formula & symmetry & method & result \\
\hline
double perovskite Ba2NiMoO6 & - & r2SCAN+U & mean vibrational wavenumber of the Ba sublattice 113 cm-1; mean vibrational wavenumber of the Ni sublattice 199 cm-1; mean vibrational wavenumber of the Mo sublattice 275 cm-1; mean vibrational wavenumber of the O sublattice 404 cm-1 \\
orthorhombic Ba2GeS3F2 & Pnma & r2SCAN & mean vibrational wavenumber of the Ba sublattice 99 cm-1; mean vibrational wavenumber of the Ge sublattice 206 cm-1; mean vibrational wavenumber of the S sublattice 229 cm-1; mean vibrational wavenumber of the F sublattice 220 cm-1 \\
Sr2SnO4 & P42/ncm & r2SCAN & mean vibrational wavenumber of the Sr sublattice 137 cm-1; mean vibrational wavenumber of the Sn sublattice 226 cm-1; mean vibrational wavenumber of the O sublattice 375 cm-1 \\
triclinic AgAlSi3O8 & P-1 & r2SCAN & mean vibrational wavenumber of the Ag sublattice 72 cm-1; mean vibrational wavenumber of the Al sublattice 483 cm-1; mean vibrational wavenumber of the Si sublattice 603 cm-1; mean vibrational wavenumber of the O sublattice 522 cm-1 \\
monoclinic BaIn2P2 & P21/m & r2SCAN+rVV10 & mean vibrational wavenumber of the Ba sublattice 81 cm-1; mean vibrational wavenumber of the In sublattice 115 cm-1; mean vibrational wavenumber of the P sublattice 243 cm-1 \\
orthorhombic Ca2CuAlO5 & Ima2 & r2SCAN & mean vibrational wavenumber of the Ca sublattice 222 cm-1; mean vibrational wavenumber of the Cu sublattice 256 cm-1; mean vibrational wavenumber of the Al sublattice 473 cm-1; mean vibrational wavenumber of the O sublattice 411 cm-1 \\
monoclinic Hf2TeS6 & C2/m & r2SCAN+rVV10 & mean vibrational wavenumber of the Hf sublattice 106 cm-1; mean vibrational wavenumber of the Te sublattice 112 cm-1; mean vibrational wavenumber of the S sublattice 243 cm-1 \\
tetragonal LaRu2Ge2 & I4/mmm & r2SCAN & mean vibrational wavenumber of the La sublattice 95 cm-1; mean vibrational wavenumber of the Ru sublattice 178 cm-1; mean vibrational wavenumber of the Ge sublattice 201 cm-1 \\